Calculated properties

## rhombohedral InGaS₂ (space group #160), atomically thin sheet, 1 monolayer
PBEsol+D3 results
remark: doubtful
E_vac − E_CBM: 4.12 eV